Computed values

r2SCAN ΔSCF on r2SCAN+rVV10 geometries run on α-cristobalite SiO2(101) with 4.9 single silanols per nm², Cl atom (bonded to Zr; accepting an H bond from O; one of 4 alike) of intact adsorbed ZrCl4, coverage 0.61 per nm² (remark: not checked against measurements) finished: ΔBE(Cl 2p3/2) vs. Cl bonded to Zr in ZrCl4(g) = -1.95 eV, initial-state component of the Cl 2p3/2 binding energy shift with respect to Cl bound to Zr in gaseous ZrCl4 = -1.21 eV, Cl 2p3/2 BE shift due to final-state effects, referenced to Cl bound to Zr in ZrCl4 vapor = -0.74 eV